According to HSE06, the vacancy–phosphorus complex (v_C–P_Si) in 4H-SiC (4H structure, defect charge 0, electron spin 1/2, C and Si lattice sites both quasicubic, nearly Cs-symmetric) has a total spin-up minus spin-down population of the C atoms of 0.29 electrons, a total spin-up minus spin-down population of the P atoms of 0.03 electrons and a total spin-up minus spin-down population of the Si atoms of 0.69 electrons.